With HSE06 ΔSCF on r2SCAN+rVV10 geometries, we obtain for a surface O atom (bonded to O and 3 Hf; 4.7 Å below the adsorbate-free surface's top heavy atom; one of 2 alike) beside reacted F2 (split into 2 × F (on Hf)) on amorphous HfO2 surface at a coverage of 6.7 F atoms per nm² (0.84 nm⁻² coverage) (remark: its lab check passed, but had no case like this; one small patch, and a learned potential made the glass; the surface is metastable, as it has a lower form; other products may be lower; less sure, as electrons probably drifted into a level that the hole pulls down) an O 1s BE (vs. E_vac of the adsorbate-free surface, one-point calibration to experiment) of 538.26 eV and a XPS chemical shift of O 1s from the substrate component of 2.63 eV.
With PBEsol ΔSCF on r2SCAN+rVV10 geometries, we obtain for a surface O atom (bonded to O and 4 La; 2.3 Å below the adsorbate-free surface's top heavy atom) beside reacted XeF2 (split into Xe (on La) and 2 × F (on La)) on bare hexagonal La2O3(0001) (coverage 0.83 per nm²) (remark: its lab check passed, but had no case like this; other products may be lower; a little less sure, as it converged slowly) an O 1s BE (vs. E_vac of the adsorbate-free surface, one-point calibration to experiment) of 536.30 eV.